crystal; symmetry; case; method; electron affinity (EA) [eV]
Ag3Sn2Ge3P6; I-43m; (110) surface, ending in half a plane of Ag over Ge2P3, from the bulk band edges; DFT (r2SCAN); 4.67